NbSi2 [P6222], V_{Si}⁰ center, with pure silicon as the reservoir for the removed atom | r2SCAN (remark: not checked against measurements) | formation enthalpy 2.42 eV